Calculated properties

## TiMnTe$_{4}$ (#12), at p = 8 GPa
DFT-r2SCAN results
net magnetization: 0.56 μB per atom

## SnMg$_{5}$Se$_{4}$Te$_{2}$ (#156)
DFT-r2SCAN results
calculated energy gap: 1.26 eV